Simulation summary

* RuPdCuGa in Pmmm: r2SCAN density 10.60 g cm⁻³, mean NN distance 2.573 Å, a-axis lattice constant 3.034 Å, unit-cell edge length b 4.156 Å, c-axis lattice parameter 4.232 Å, average nearest-neighbor distance at the 14-coordinate Cu site 2.760 Å
* InZnTi2 in P4/mmm: r2SCAN density 6.713 g cm⁻³, mean NN distance 2.867 Å, a-axis lattice constant 4.054 Å, c-axis lattice parameter 4.153 Å, average nearest-neighbor distance at the 12-coordinate In site 2.890 Å
* AlScSr2O6 in Fm-3m: r2SCAN density 4.634 g cm⁻³, mean NN distance 2.079 Å, a-axis lattice constant 7.894 Å, average nearest-neighbor distance at the 6-coordinate Sc site 2.071 Å
* Ga3PtLa in I4mm: r2SCAN density 8.996 g cm⁻³, mean NN distance 2.636 Å, a-axis lattice constant 4.363 Å, c-axis lattice parameter 10.53 Å, average nearest-neighbor distance at the 16-coordinate La site 3.375 Å
* Mg5SrN2Sb2 in I4/mmm: r2SCAN density 4.354 g cm⁻³, mean NN distance 2.412 Å, a-axis lattice constant 6.267 Å, c-axis lattice parameter 9.336 Å, mean Sr–neighbor distance (2 nearest neighbors) 2.522 Å, mean Mg–neighbor distance (2 nearest neighbors) 2.208 Å
* RuPtTi2Si2 in Pmn21: r2SCAN density 8.494 g cm⁻³, mean NN distance 2.479 Å, a-axis lattice constant 3.834 Å, unit-cell edge length b 6.299 Å, c-axis lattice parameter 7.254 Å, average nearest-neighbor distance at the 12-coordinate Ru site 2.721 Å
* Cd2Mg2S3Te in R3m: r2SCAN density 3.933 g cm⁻³, mean NN distance 2.520 Å, a-axis lattice constant 4.196 Å, c-axis lattice parameter 41.31 Å, average nearest-neighbor distance at the 4-coordinate Mg site 2.502 Å
* Na4Ag2BrCl5 in Cmmm: r2SCAN density 3.489 g cm⁻³, mean NN distance 2.793 Å, a-axis lattice constant 5.620 Å, unit-cell edge length b 17.03 Å, c-axis lattice parameter 5.617 Å, mean Cl–neighbor distance (6 nearest neighbors) 2.814 Å
* NbLi2PO6 in R-3: HSE06 density 4.422 g cm⁻³, mean NN distance 1.786 Å, a-axis lattice constant 4.936 Å, c-axis lattice parameter 12.48 Å, average nearest-neighbor distance at the 6-coordinate P site 1.699 Å
* Sn4ZnSe5 in I4: PBEsol density 6.168 g cm⁻³, mean NN distance 2.714 Å, a-axis lattice constant 9.181 Å, c-axis lattice parameter 5.973 Å, average nearest-neighbor distance at the 6-coordinate Zn site 2.780 Å
* AuAg2Na3F6 in C2/m: PBEsol density 5.506 g cm⁻³, mean NN distance 2.081 Å, a-axis lattice constant 5.633 Å, unit-cell edge length b 9.748 Å, c-axis lattice parameter 6.806 Å, β angle of the conventional unit cell 105.9 °
* MgRb2I2Cl2 in I4/mmm: r2SCAN density 3.098 g cm⁻³, mean NN distance 2.793 Å, a-axis lattice constant 5.945 Å, c-axis lattice parameter 15.77 Å, mean nearest-neighbor distance d_NN(I) 2.973 Å, mean nearest-neighbor distance d_NN(Cl) 2.415 Å
* Zn5Ga2Ag in I4/mmm: PBEsol density 7.853 g cm⁻³, mean NN distance 2.776 Å, a-axis lattice constant 5.551 Å, c-axis lattice parameter 7.880 Å, average nearest-neighbor distance at the 12-coordinate Zn site 2.779 Å
* In6Cd3Hf2La in C2/m: r2SCAN density 9.175 g cm⁻³, mean NN distance 3.069 Å, a-axis lattice constant 11.03 Å, unit-cell edge length b 6.436 Å, c-axis lattice parameter 7.763 Å, β angle of the conventional unit cell 91.49 °
* Ta2WN3 in R32: r2SCAN density 15.33 g cm⁻³, mean NN distance 2.213 Å, a-axis lattice constant 5.056 Å, c-axis lattice parameter 8.629 Å, mean W–neighbor distance (6 nearest neighbors) 2.217 Å, mean Ta–neighbor distance (6 nearest neighbors) 2.215 Å
* Co3Pt2 in R-3m: PBEsol density 14.90 g cm⁻³, mean NN distance 2.533 Å, a-axis lattice constant 2.641 Å, c-axis lattice parameter 31.39 Å, average nearest-neighbor distance at the 12-coordinate Co site 2.600 Å
* Cu2GaScS4 in I-42m: r2SCAN density 3.904 g cm⁻³, mean NN distance 2.314 Å, a-axis lattice constant 5.493 Å, c-axis lattice parameter 10.43 Å, average nearest-neighbor distance at the 4-coordinate Sc site 2.465 Å
* Rh2IrP3I5Cl in Cm: r2SCAN+D3(BJ) density 6.463 g cm⁻³, mean NN distance 2.447 Å, a-axis lattice constant 6.387 Å, unit-cell edge length b 11.07 Å, c-axis lattice parameter 8.440 Å, β angle of the conventional unit cell 90.10 °
* Zn3Ag6AuCd2 in C2/m: r2SCAN density 10.30 g cm⁻³, mean NN distance 2.831 Å, a-axis lattice constant 9.973 Å, unit-cell edge length b 5.759 Å, c-axis lattice parameter 7.106 Å, β angle of the conventional unit cell 90.01 °
* Cu2TiCaGe in I-4m2: r2SCAN density 5.449 g cm⁻³, mean NN distance 2.614 Å, a-axis lattice constant 3.872 Å, c-axis lattice parameter 11.69 Å, average nearest-neighbor distance at the 5-coordinate Cu site 2.549 Å
* In3As2Sb in Cmc21: r2SCAN density 5.562 g cm⁻³, mean NN distance 2.676 Å, a-axis lattice constant 4.418 Å, unit-cell edge length b 22.94 Å, c-axis lattice parameter 7.258 Å, average nearest-neighbor distance at the 4-coordinate In site 2.712 Å
* Ga2AgNaO4 in R-3m, 1/1 superlattice: PBEsol density 5.720 g cm⁻³, mean NN distance 2.027 Å, a-axis lattice constant 3.006 Å, c-axis lattice parameter 37.20 Å, mean Ag–neighbor distance (2 nearest neighbors) 2.079 Å, mean Na–neighbor distance (2 nearest neighbors) 2.092 Å
* ilmenite-type PbCaO3: r2SCAN density 6.783 g cm⁻³, mean NN distance 2.183 Å, a-axis lattice constant 5.711 Å, c-axis lattice parameter 15.36 Å, average nearest-neighbor distance at the 6-coordinate Pb site 2.201 Å
* In2Al4N3Sb3 in P3m1: r2SCAN density 4.984 g cm⁻³, mean NN distance 2.211 Å, a-axis lattice constant 3.845 Å, c-axis lattice parameter 19.38 Å, average nearest-neighbor distance at the 4-coordinate Sb site 2.602 Å
* Al2Pd4TiSc in P4/mmm: r2SCAN density 7.688 g cm⁻³, mean NN distance 2.696 Å, a-axis lattice constant 4.431 Å, c-axis lattice parameter 6.297 Å, average nearest-neighbor distance at the 14-coordinate Pd site 2.899 Å
* BaPd2 in P6/mmm: PBEsol density 7.769 g cm⁻³, mean NN distance 2.829 Å, a-axis lattice constant 4.426 Å, c-axis lattice parameter 4.412 Å, average nearest-neighbor distance at the 3-coordinate Pd site 2.555 Å
* YCdRbBr3Cl3 in P1: HSE06 density 3.241 g cm⁻³, mean NN distance 2.759 Å, a-axis lattice constant 7.048 Å, unit-cell edge length b 7.085 Å, c-axis lattice parameter 7.457 Å, mean Br–neighbor distance (2 nearest neighbors) 2.791 Å
* Nb3TaBC3 in Cm: r2SCAN density 9.538 g cm⁻³, mean NN distance 2.078 Å, a-axis lattice constant 6.336 Å, unit-cell edge length b 6.753 Å, c-axis lattice parameter 4.419 Å, β angle of the conventional unit cell 111.1 °
* PtIr in R-3m: r2SCAN density 21.74 g cm⁻³, mean NN distance 2.745 Å, a-axis lattice constant 2.766 Å, c-axis lattice parameter 13.39 Å, average nearest-neighbor distance at the 12-coordinate Pt site 2.755 Å
* TlWOI4 in C2/m: r2SCAN+rVV10 density 7.013 g cm⁻³, mean NN distance 2.601 Å, a-axis lattice constant 14.29 Å, unit-cell edge length b 3.817 Å, c-axis lattice parameter 8.299 Å, β angle of the conventional unit cell 107.5 °
* SrZnNiSi2N in F222: r2SCAN density 5.021 g cm⁻³, mean NN distance 2.109 Å, mean Ni–neighbor distance (4 nearest neighbors) 2.358 Å, mean Zn–neighbor distance (4 nearest neighbors) 2.358 Å
* Y3GaAlN5 in I4mm: r2SCAN density 5.513 g cm⁻³, mean NN distance 2.147 Å, a-axis lattice constant 3.272 Å, c-axis lattice parameter 24.38 Å, average nearest-neighbor distance at the 6-coordinate Y site 2.380 Å